DFT results

Crystal; Case; Theory; Remark; O 1s core-level binding energy shift relative to the O average in the defect-free film [eV]
am-InGaZnO4; "O atom (neighbours In at 2.07 Å (which has 5 O), Zn at 2.08 Å (4 O), In at 2.12 Å (5 O); 2.0 Å from the defect) at an O vacancy holding one H (charge -1; as H on metal; the missing O was bonded to 3 In and 1 Zn; nearest metals Zn at 1.5 Å, Zn at 1.7 Å, Zn at 1.8 Å, Zn at 2.4 Å and Zn at 3.2 Å)"; LAK ΔSCF on r²SCAN geometries; "not checked against measurements; a learned potential made the glass; metals trap two of the electrons, and in HSE06 such forms are almost never as stable as charge +1; includes a lasting rearrangement of the glass; without the cell's charged background, about 0.2 eV higher per unit of positive charge"; -1.29